SCAN+rVV10 gives a substitutional Mg impurity at the Li site (site 3 of 3) in Li3O4Ta (#13) (1 out of 12) (remark: doubtful: it includes the strain energy of another functional's geometry) a substitution energy of 1.3 eV.